Simulation summary

Q: What does PBEsol give for the band of the O-H stretch of OH bonded to Si (one mode per cell) at the reacting site before the step O-SiH2I* + H2O → O-SiH2(OH)* + HI (earlier: SiH2I2 binds at O-H and loses I as HI) on α-cristobalite SiO2(101) with 4.9 single silanols per nm² (1.6 nm² cell)?
A: The average length of the bonds undergoing the stretching vibration is 0.970 Å.